First-principles data

1. LiLa2CuO2Te2 (P-4m2): rMS-RPBEl (remark: doubtful) electron effective mass 0.47 electron masses
2. Na₂SrBr₄ (C2/m): DFT-r2SCAN electron effective mass 0.35 electron masses